{"compound": "β-Ga2O3", "space_group": "C2/m", "system": "interstitial H next to interstitial O, in its lowest form at each charge", "method": "DD-r²SCAN", "remark": "not checked against measurements", "relaxation volume (charge -1, Fermi level at the valence band top) [Å³]": 15.5, "relaxation volume (charge -1, Fermi level at the conduction band bottom) [Å³]": 8.3, "slope of the formation energy with tensile biaxial strain in the (001) plane (charge -1, Fermi level at the valence band top) [meV/%]": -300, "slope of the formation energy with tensile strain under uniaxial stress along [100] (charge -1, Fermi level at the valence band top) [meV/%]": -74}
{"compound": "Ti-doped (10-11)[1-210] symmetric tilt GB in hcp Ru", "system": "solute concentration at the boundary of 1 atom/0.66 nm²", "method": "RPBE", "remark": "only its sign in r2SCAN was checked against measurements", "Rice-Wang change in the work of separation per solute atom (negative if embrittling) (solute at its most stable site on either fracture surface) [eV]": -0.11}